Calculated properties

Compound  Space group  System  Theory  Remark  Result  observed
Al2AgPdTi2  P-6m2, hexagonal  -  HSE  -  calculated band gap 0.00 eV  -
TeN2  Fd-3m, cubic  in the WN2 lattice  sX-LDA  -  calculated band gap 0.00 eV  -
Ni2PtPdGeSi  P4mm, tetragonal  ε = -2.4% along [110], all other strain components zero  MACE-MPA-0 (machine-learned potential)  -  energy relative to the unstrained cell 6.687 meV/atom; uniaxial stress, positive in tension -7.008 GPa  -
SrNaAs  F-43m, cubic  in the NaSrP lattice  GGA-PBEsol  -  calculated band gap 1.45 eV  -
HgCdMgS3  P3m1, trigonal  -  GGA-PBEsol  without LO-TO splitting  highest zone-center phonon 346 cm-1  -
cinnabar CdTe  P3121  +1.2% biaxial strain in the (10-10) plane  r²SCANh  -  calculated smallest direct gap 1.260 eV  unstrained CdTe (F-43m): band gap 1.45 eV (bulk)
AlCdSiN3  P2_1, monoclinic  +3% isotropic strain within the (100) plane  HSEsol  -  volume 11.6 Å³/atom  -
NbSrNO2  I4cm, tetragonal  -  GGA-PBEsol  doubtful  lattice thermal conductivity along the c axis at 300 K 5.074 W/(m K)  -